formula  space group  case  theory  remark  isotropic hyperfine coupling constant of ¹⁷⁷Hf [MHz]  ¹⁷⁷Hf dipolar HFC A_dip (A∥ = A_iso + 2A_dip) [MHz]
monoclinic HfO2  P21/c  W on Hf's site, charge -2, spin 1, about C1 symmetry, nucleus: Hf with 7 O at 2.04 to 2.32 Å, 2.87 Å from the atom with the most spin  DD-PBE0 on HSE06 geometries  hardly checked against measurements for such a metal; this charge is never the stable one; the isotropic part lacks core polarization  -18.3  -1.08